According to r2SCAN+rVV10, the (001) surface of CdZnSb2 (P212121) has a surface energy γ of 0.5 J m⁻².

According to r2SCAN, a (210) slab of orthorhombic niobium nickel arsenide NbNiAs$_2$ (Pnma) (ISPIN = 1) has a surface energy γ of 1.3 J m⁻².

At the r2SCAN level, a (111) slab of orthorhombic titanium iridium silicide TiIrSi (Pnma) shows a surface energy γ of 2.4 J m⁻².

According to r2SCAN, a (110) slab of orthorhombic Ba$_2$Sr$_2$CaTi$_5$O$_{15}$ (Amm2) has a surface energy γ of 1.3 J m⁻².

According to r2SCAN, a (0001) slab of hexagonal cadmium molybdenum nitride CdMoN$_2$ (P6$_3$/mmc) has a surface energy γ of 0.8 J m⁻².

At the r2SCAN level, the (10-12) surface of Zr5Sb3O (P63/mcm) shows a surface energy γ of 1.1 J m⁻².

At the r2SCAN level, a (110) slab of orthorhombic zirconium tungsten nitride Zr$_3$WN$_6$ (Cmc2$_1$) shows a surface energy γ of 1.0 J m⁻².

At the r2SCAN level, a (010) slab of orthorhombic Na$_3$Ag$_3$Ga$_8$ intermetallic (Immm) shows a surface energy γ of 0.7 J m⁻².

At the r2SCAN level, the (010) surface of Au4Pb3 (Cmcm) shows a surface energy γ of 0.5 J m⁻².

According to r2SCAN, a (11$\bar{2}$0) slab of LN-type ZnTiO$_3$ has a surface energy γ of 1.4 J m⁻².

At the r2SCAN level, the (110) surface of CuIn3Se5 (P1) shows a surface energy γ of 0.4 J m⁻².

At the r2SCAN level, a (112) slab of tetragonal Y$_3$ZrPd$_{12}$ intermetallic (P4/mmm) shows a surface energy γ of 1.7 J m⁻².

According to r2SCAN, the (121) surface of LaCu2Ga5 (Immm) has a surface energy γ of 0.9 J m⁻².

At the r2SCAN level, a (20$\bar{1}$) slab of monoclinic Ca$_4$Cu intermetallic (C2/m) shows a surface energy γ of 0.5 J m⁻².

At the r2SCAN+rVV10 level, a (0001) slab of palmierite-type Ba$_3$(PO$_4$)$_2$ shows a surface energy γ of 0.6 J m⁻².

At the r2SCAN level, a (100) slab of double perovskite Ba$_2$SmSbO$_6$ shows a surface energy γ of 1.1 J m⁻².

At the r2SCAN level, a (010) slab of orthorhombic Ba$_2$In$_2$O$_5$ shows a surface energy γ of 1.0 J m⁻².

According to r2SCAN, a (112) slab of orthorhombic Pr$_3$In$_2$Sn$_3$ intermetallic (Cmcm) has a surface energy γ of 0.9 J m⁻².

According to r2SCAN, a (01$\bar{1}$2) slab of trigonal platinum telluride PtTe$_5$ (P$\bar{3}$m1) (remark: perhaps lowered by a distortion) has a surface energy γ of 0.3 J m⁻².

At the r2SCAN+rVV10 level, a (110) slab of double perovskite LiBa$_2$ReO$_6$ shows a surface energy γ of 0.9 J m⁻².

According to r2SCAN, a (10$\bar{1}$1) slab of rhombohedral Mg$_3$MnNi$_8$ intermetallic (R3m) has a surface energy γ of 1.8 J m⁻².

At the r2SCAN level, the (211) surface of Mg2Pt (I4/mcm) shows a surface energy γ of 1.2 J m⁻².

According to PBEsol, a (10$\bar{1}$2) slab of hexagonal HfTiAl intermetallic (P6$_3$/mmc) has a surface energy γ of 2.0 J m⁻².

At the r2SCAN+rVV10 level, a (10$\bar{1}$3) slab of hexagonal LiSiB (P6$_3$mc) (remark: may be polar) shows a surface energy γ of 1.7 J m⁻².

According to r2SCAN, a (111) slab of monoclinic osmium germanide OsGe$_2$ (C2/m) has a surface energy γ of 1.5 J m⁻².

At the r2SCAN level, a (21$\bar{3}$1) slab of trigonal tantalum carbide Ta$_2$C (P$\bar{3}$1m) shows a surface energy γ of 3.3 J m⁻².

At the r2SCAN+rVV10 level, a (001) slab of orthorhombic tantalum niobium boride TaNbB (Cmcm) shows a surface energy γ of 3.4 J m⁻².

At the r2SCAN+rVV10 level, a (012) slab of orthorhombic CuGeON (Pmc2$_1$) (remark: may be polar) shows a surface energy γ of 1.3 J m⁻².

At the r2SCAN level, the (201) surface of HfSb (P213) shows a surface energy γ of 1.2 J m⁻².

At the r2SCAN level, a (130) slab of monoclinic Ca$_4$RhIn intermetallic (C2/c) shows a surface energy γ of 0.7 J m⁻².

According to r2SCAN, the (001) surface of K5Na3Nb5W3O24 (P1) has a surface energy γ of 0.9 J m⁻².

According to r2SCAN, a (101) slab of tetragonal silver copper niobium selenide AgCu$_2$NbSe$_4$ (P$\bar{4}$2m) has a surface energy γ of 0.5 J m⁻².